Within r²SCAN on HSE06 geometries, C on O's site next to In on Hf's site in monoclinic HfO2 (P21/c) (charge 0, spin 1/2, on the O site with 3 Hf at a mean 2.08 Å, about C1 symmetry, nucleus: C with 1 O at 1.45 Å, 1 In at 2.10 Å and 1 Hf at 2.24 Å, part of the defect and with the most spin) is found to have a spin density integrated over the atom's Voronoi cell of 0.751 electrons. Within HSE06, the Au_Si–Se_Si complex in c-Si (charge +2, spin 1/2, about Cs symmetry, nucleus: Si with 4 Si at 2.34 to 2.37 Å, 6.08 Å from the atom with the most spin, mean of 2 alike) is found to have a spin density integrated over the atom's Voronoi cell of 0.035 electrons, a s-projected spin magnetization within the atom's PAW sphere of 0.002 electrons, a site-projected net spin of p character (PAW sphere) of 0.013 electrons and an atomic d spin population ρd (PAW sphere) of 0.002 electrons. A Sc_Si center in β-SiC (3C polytype, charge 0, spin 1/2, about C3v symmetry, nucleus: Si with 4 C at 1.87 to 1.88 Å, 1.87 Å from the atom with the most spin, mean of 3 alike) was studied in DD-PBE0 on HSE06 geometries, where its spin density integrated over the atom's Voronoi cell equals 0.004 electrons. The Ti_Zr–V_O complex in m-ZrO2 (charge 0, spin 1, on the O site with 3 Zr at a mean 2.09 Å, about C1 symmetry, nucleus: Ti with 6 O at 2.04 to 2.28 Å, part of the defect and with the most spin) was studied in DD-PBE0 on HSE06 geometries, where its spin density integrated over the atom's Voronoi cell equals 1.244 electrons. Within r²SCAN on HSE06 geometries, F on O's site next to W on Hf's site in HfZrO4 (Pc) (polar orthorhombic phase, Hf and Zr in alternate (001) planes, charge +1, spin 1, on the O site with 2 Hf and 1 Zr at a mean 2.11 Å, about C1 symmetry, nucleus: Zr with 7 O at 2.03 to 2.29 Å, 3.38 Å from the atom with the most spin) is found to have a spin density integrated over the atom's Voronoi cell of 0.007 electrons.